r²SCAN run on Cu1 Na1 O1 (space group I4/mmm) finished: density = 3.81 g/cm³, energy above competing phases = -65 meV/atom, cohesive energy = 3.71 eV/atom
r²SCAN+rVV10 run on cubic vacancy-ordered double perovskite Rb2TeI6 finished: volume = 43 Å³ per atom
GGA-PBE run on Al2 As7 La6 (space group R-3) finished: magnetic moment = 0.0 μB per atom
a learned potential, which relaxed it where DFT didn't run on Mn2HgBi2 (space group I4/mmm) finished: volume, as a learned potential alone relaxes it = 39.86 Å³ per atom, formation energy, as a learned potential alone relaxes it = 0.350 eV per atom, energy above rivals, as a learned potential alone relaxes it = 356 meV per atom